First-principles data

r2SCAN+rVV10 run on Pb2TiSnO6 in Fm-3m finished: directionally averaged hole effective mass (harmonic mean) = 0.557 m0
SCAN+rVV10 run on ZrS2 in P63mc, biaxial ε∥ = -0.5%, (0001) plane finished: directionally averaged hole effective mass (harmonic mean) = 0.826 m0, E(ε) − E(0) = 0.659 meV/atom, average in-plane stress (σxx + σyy)/2 (tensile > 0) = -0.836 GPa
DFT (r2SCAN) run on C7H11NO5 in P-1, -1% uniaxial strain along [010] (remark: doubtful) finished: directionally averaged hole effective mass (harmonic mean) = 6.025 m0
DFT (r2SCAN) run on NbZrTi2O8 in P422 (remark: doubtful: the gap is so narrow that the bands may be inverted) finished: directionally averaged hole effective mass (harmonic mean) = 4.314 m0
v2-sregTM run on Pb3CdSeTe3 in Cm finished: directionally averaged hole effective mass (harmonic mean) = 0.288 m0
DFT (r2SCAN) run on Al5B2P2As5 in R3m, +2% biaxial strain in the (0001) plane finished: directionally averaged hole effective mass (harmonic mean) = 0.287 m0, E(ε) − E(0) = 8.749 meV/atom, average in-plane stress (σxx + σyy)/2 (tensile > 0) = 3.475 GPa
DFT (PBEsol) run on Na2BaBe2F8 in R-3m (remark: doubtful) finished: directionally averaged hole effective mass (harmonic mean) = 4.020 m0
HSE06+D3 run on C28H26Sn2 in P-1 (remark: doubtful) finished: directionally averaged hole effective mass (harmonic mean) = 3.428 m0
DFT (LDA) run on C3H3N7S3 in P-1 (remark: doubtful) finished: directionally averaged hole effective mass (harmonic mean) = 4.756 m0
HISS run on SrSn2NiF8 in P2/m (remark: doubtful) finished: directionally averaged hole effective mass (harmonic mean) = 1.233 m0
DFT (r2SCAN) run on Pb4GaTaO8 in Cmmm, at a pressure of 2 GPa finished: directionally averaged hole effective mass (harmonic mean) = 0.537 m0
rev-vdW-DF2 run on Ge3SiC4 in P-6m2, -2% [11-20] uniaxial strain finished: directionally averaged hole effective mass (harmonic mean) = 0.620 m0, E(ε) − E(0) = 8.087 meV/atom, σ_uniaxial (tensile > 0) = -8.530 GPa
WC run on Rb2TaNbO6 in Imm2, +3.38% shear strain between [010] and [100] (remark: doubtful) finished: directionally averaged hole effective mass (harmonic mean) = 1.611 m0
DFT (LDA) run on KNbO3 in P4mm, +5.4% shear strain between [110] and [001] finished: directionally averaged hole effective mass (harmonic mean) = 1.443 m0, E(ε) − E(0) = 10.30 meV/atom, shear stress σs = 5.012 GPa
MVS run on CsKCd2As2 in P3m1 finished: directionally averaged hole effective mass (harmonic mean) = 0.242 m0
DFT (r2SCAN) run on BaHOI in P63mc finished: directionally averaged hole effective mass (harmonic mean) = 1.177 m0, Hill-averaged shear modulus GH = 9.02 GPa, E_VRH = 24.35 GPa, single-crystal elastic constant C11 = 46.66 GPa, single-crystal elastic constant C12 = 23.08 GPa
SOGGA run on CaTl2Se2O8 in R-3m, at the lattice parameters of SrTl2Se2O8 finished: directionally averaged hole effective mass (harmonic mean) = 1.810 m0
HISS run on NiCo2HfO6 in R3, (0001)-plane biaxial strain: +2.4%, cell clamped out of plane finished: directionally averaged hole effective mass (harmonic mean) = 5.984 m0, maximum atom-resolved spin moment = 1.760 μB
r2SCAN-L run on BaNiF6 in R-3m, (0001)-plane biaxial strain: +4.5%, cell clamped out of plane finished: directionally averaged hole effective mass (harmonic mean) = 5.904 m0, E(ε) − E(0) = 15.17 meV/atom, average in-plane stress (σxx + σyy)/2 (tensile > 0) = 4.142 GPa
DFT (PBEsol) run on Ca4As2HBr in R-3m finished: directionally averaged hole effective mass (harmonic mean) = 0.692 m0, Hill-averaged shear modulus GH = 17.75 GPa, E_VRH = 44.89 GPa, single-crystal elastic constant C11 = 68.38 GPa, single-crystal elastic constant C12 = 27.91 GPa
DFT (r2SCAN) run on AlB2N2P in P3m1 (remark: doubtful) finished: directionally averaged hole effective mass (harmonic mean) = 0.364 m0
hybrid DFT (HSE06) run on CoSnBr6 in R-3 finished: directionally averaged hole effective mass (harmonic mean) = 0.606 m0, maximum atom-resolved spin moment = 2.652 μB
DFT (r2SCAN) run on MgY2HfO6 in R-3 finished: directionally averaged hole effective mass (harmonic mean) = 1.273 m0, Hill-averaged shear modulus GH = 73.14 GPa, E_VRH = 182.3 GPa, single-crystal elastic constant C11 = 330.1 GPa, single-crystal elastic constant C12 = 131.2 GPa
r2SCAN+D3(BJ) run on C4OS5 in Pc, at a pressure of 2 GPa finished: directionally averaged hole effective mass (harmonic mean) = 1.551 m0
DFT (PBEsol) run on 8H-ZnS in P63mc, biaxial ε∥ = -2.4%, (11-20) plane finished: directionally averaged hole effective mass (harmonic mean) = 0.395 m0, E(ε) − E(0) = 9.856 meV/atom, average in-plane stress (σxx + σyy)/2 (tensile > 0) = -3.263 GPa; vs experiment: unstrained ZnS (phase not stated): hole mass 0.57 m_e (average weighted mass)
DFT (LDA) run on C4H9NO2Se in P-1 finished: directionally averaged hole effective mass (harmonic mean) = 2.529 m0
HLE16 run on CdIn2S4 in R-3m, at the lattice parameters of CdBi2S4 (remark: doubtful) finished: directionally averaged hole effective mass (harmonic mean) = 1.780 m0; vs experiment: unstrained CdIn2S4 (Fd-3m): hole mass 0.3 m_e
DFT (r2SCAN) run on Al5GaPBi2Sb3 in Cm finished: directionally averaged hole effective mass (harmonic mean) = 0.132 m0
DFT (r2SCAN) run on SrNiSb2O6 in R3 (remark: doubtful) finished: directionally averaged hole effective mass (harmonic mean) = 5.123 m0
PBEsol+D3(BJ) run on C22H2F10O2S3 in P-1 (remark: doubtful) finished: directionally averaged hole effective mass (harmonic mean) = 5.296 m0
OFR2 run on spinel CdGa2O4, at a pressure of 4 GPa finished: directionally averaged hole effective mass (harmonic mean) = 1.475 m0
rMS-RPBEl run on Li3PSe4 in Pmn21 finished: directionally averaged hole effective mass (harmonic mean) = 1.219 m0